DFT results

When Si3CGe2 [#119] is calculated with GFN1-xTB (tight binding), the theoretical band gap is 0.00 eV.

We ran PBE0 on Ba2CN2BrI [#8] (at 1.5 GPa) and found that its theoretical band gap is 5.71 eV.

We ran HSE06 on CsZnInBr6 [P312] and found that its theoretical band gap is 3.96 eV.

When VRu5 [#65] is calculated with HISS, the theoretical band gap is 0.00 eV.

We ran PBEsol on K2ThGeSeS3 [#6] (on the lattice of K2ThSnSeS3) and found that its theoretical band gap is 1.81 eV.

We ran HSEsol on CaPtGe [#44] (at 1.5 GPa) and found that its theoretical band gap is 0.00 eV.

When Ti2PtN [#166] (on the lattice of Ti2RhN) is calculated with HISS, the theoretical band gap is 0.00 eV.

We ran LDA on TiTaNbIr [F-43m] (-1% biaxial strain in the (001) plane) and found that its theoretical band gap is 0.00 eV.